Computed values

Pt2AgZn2 (P4/mbm) by r2SCAN meta-GGA → mean interband ε2 from 800 to 2500 nm 29
Y-Cu-Al compound Y$_3$Cu$_2$Al$_7$ (#166) by r2SCAN meta-GGA → mean interband ε2 from 800 to 2500 nm 28
MgZrTi$_2$N (magnesium zirconium titanium nitride) (#123) by r2SCAN meta-GGA → mean interband ε2 from 800 to 2500 nm 28
Mn-Al compound Mn$_4$Al$_{11}$ (#2) by r2SCAN meta-GGA → mean interband ε2 from 800 to 2500 nm 28
Ba-Zn-Sn compound BaZn$_2$Sn$_2$ (#139) by r2SCAN meta-GGA → mean interband ε2 from 800 to 2500 nm 21
Ca-Sc-Bi compound CaScBi (#139) by r2SCAN+rVV10 → mean interband ε2 from 800 to 2500 nm 7.9
ZrTaIr2 (Pmma) by r2SCAN meta-GGA → mean interband ε2 from 800 to 2500 nm 34
HfZrGe (hafnium zirconium germanide) (#189) by r2SCAN meta-GGA → mean interband ε2 from 800 to 2500 nm 23
Y-Ni-Sn compound Y$_3$Ni$_2$Sn$_3$ (#63) by r2SCAN meta-GGA → mean interband ε2 from 800 to 2500 nm 29
ScBeB$_4$ (scandium beryllium boride) (#55) by r2SCAN meta-GGA → mean interband ε2 from 800 to 2500 nm 25
TmRu$_2$Si$_2$ (thulium ruthenium silicide) (#139) by r2SCAN meta-GGA → mean interband ε2 from 800 to 2500 nm 23
Sc-Ru-Ga compound ScRuGa$_2$ (#11) by r2SCAN meta-GGA → mean interband ε2 from 800 to 2500 nm 28
BaAu$_7$Ge$_2$ (barium gold germanide) (#65) by r2SCAN meta-GGA → mean interband ε2 from 800 to 2500 nm 31
Ta4CrMn3 (P4/mmm) by r2SCAN meta-GGA → mean interband ε2 from 800 to 2500 nm 21
LaScGe$_3$ (lanthanum scandium germanide) (#194) by r2SCAN meta-GGA → mean interband ε2 from 800 to 2500 nm 23
NiY$_6$Se$_3$S$_2$ (#12) by r2SCAN meta-GGA → mean interband ε2 from 800 to 2500 nm 23